Crystal, Symmetry, Method, Result
tetragonal Cu2Co2PtNi, No. 123, WC, DOS near E_F (about ±0.2 eV) 1.159 states/eV per atom; spin polarization around the Fermi energy -70.39 %; maximum local spin moment 1.669 μB
ZrNb2Si2C5, R3m, DFT (LDA), DOS near E_F (about ±0.2 eV) 0.389 states/eV per atom
Ga3SbNAs3, Pmm2, r²SCAN+SOC, DOS near E_F (about ±0.2 eV) 0.396 states/eV per atom
WPd2Ag, P4/mmm, TPSS, DOS near E_F (about ±0.2 eV) 0.476 states/eV per atom; mean magnitude of the group velocity on the Fermi surface 5.513 10⁵ m/s